With LDA, we obtain for CuTaTi (P4/nmm, no. 129) an average DOS within approximately ±0.2 eV of the Fermi level of 0.949 states/eV per atom.
Calculations on PdLaSi (I4_1md, no. 109) (+1.5% [110] uniaxial strain) with r2SCAN yield an average transverse strain of -0.489 %.
With PBEsol, we obtain for rock-salt lanthanum monoxide (Fm-3m, no. 225) (under biaxial strain of -3% in the (001) plane) a ρλ figure of merit for basal-plane transport of 8.185 10⁻¹⁶ Ω m², a ρλ along the c-axis of 8.669 10⁻¹⁶ Ω m², a strain-induced change in total energy of 32.77 meV per atom and an average in-plane normal stress (+ tensile, − compressive) of -11.54 GPa.
Calculations on RuLiF6 (P312, no. 149) (under biaxial strain of +1% in the (11-20) plane) with HSE06 yield a magnetic moment of 0.38 μB per atom.
With B3PW91, we obtain for Hg3MgTe4 (P3m1, no. 156) a cell volume per atom of 35.3 A^3/atom.
When unstrained La2Se3 (I-43d) is measured, the band gap is 2.3 eV. With ωB97X, we obtain for lanthanum(III) selenide (C2/m, no. 12) (fixed Y2Se3 cell) a computed direct gap Eg,dir of 6.458 eV.
Calculations on BaTeS2 (P4mm) with HSE12s yield a computed energy band gap of 0.00 eV.
Calculations on PtNiCa2N (P4/mmm, no. 123) with optB88-vdW yield an average DOS within approximately ±0.2 eV of the Fermi level of 0.425 states/eV per atom.
Calculations on Al2AgAu2La (P-3m1, no. 164) with HSE06 (remark: doubtful: it includes the strain energy of another functional's geometry) yield a formation energy of -0.62 eV atom⁻¹.
Calculations on MgHgZn2S4 (R3m) (+2.4% biaxial strain in the (0001) plane, other dimensions held) with HSE06 (remark: without LO-TO splitting) yield a top zone-centre optical mode of 361 1/cm.
With HSE06, we obtain for InPd3 (Pm-3m, no. 221) (+0.8% [110] uniaxial strain) an average DOS within approximately ±0.2 eV of the Fermi level of 0.477 states/eV per atom, a Fermi-surface average of vF of 5.358 10⁵ m/s, a strain-induced change in total energy of 0.201 meV per atom and a σ_uniaxial (tensile > 0) of 0.602 GPa.
Calculations on HfPtAg (I4mm) with HSE06 yield a computed energy band gap of 0.00 eV.
With HSE06, we obtain for HfAuPtZn (F-43m) a compression modulus of 165 GPa.
With r2SCAN, we obtain for GaNbY (P4/nmm, no. 129) a cell volume per atom of 21.9 A^3/atom.
Calculations on ScGd3C (Pm-3m, no. 221) (fixed Gd3ScO cell) with PBEsol+SOC yield an average DOS within approximately ±0.2 eV of the Fermi level of 1.503 states/eV per atom, a largest on-site spin moment of 6.849 μB and a maximum magnitude of the site-projected orbital moment of 0.018 μB.
Calculations on Zn2TiSi (P4/mmm, no. 123) (under biaxial strain of -1% in the (001) plane) with r2SCAN yield a lattice parameter a of 3.720 Å, a cell parameter along the c axis of 3.995 Å, a ρ_calc of 6.209 g/cm^3, an average distance from each atom to its closest neighbor of 2.631 Å, a smallest first-neighbour distance of silicon of 2.631 Å and a distance from Si to its farthest first-shell neighbor of 2.729 Å.